Computed values

TaSi2 (P6222), F_i defect, P_HF = P_H2 = 1 bar, solid solution only, compounds not considered
functional: RPBE on rescaled r²SCAN geometries
remark: not checked against measurements
log10 of the fluorine solubility (atoms per host atom) at 100 °C: -58.8
log10 of the fluorine solubility (atoms per host atom) at 400 °C: -34.6
log10 of the fluorine solubility (atoms per host atom) at 800 °C: -23.3

a single Rh adatom on Rh(111) with Pb in a quarter of its top layer
functional: DFT (PBEsol)
remark: not checked against measurements; the added element's arrangement is assumed
E_d (hopping, easiest direction): 0.605 eV
E_exch, barrier for swapping with a top-layer atom: 1.118 eV

Ga-doped wurtzite Al0.83Sc0.17N with Ga on 33.3% of cation sites, relaxed lattice parameters and positions (zero stress), one Al24Ga16Sc8N48 SQS, no configurational averaging
functional: DFT (PBEsol)
remark: the same calculation in r2SCAN+rVV10 missed its lab check
ε_∞ perpendicular to c: 5.39
high-frequency dielectric constant parallel to the c axis: 5.60

the reaction SiH2N(C(CH3)(NCH(CH3)2))(CH(CH3)2)* → iPr-amd* + SiH2* on Ni-terminated δ-Ni2Si(100) (axes b < a < c), iPr-amd: N,N'-diisopropylacetamidinate
functional: rev-vdW-DF2
remark: this method missed its lab check
E_a from the adsorbed reactant: 0.53 eV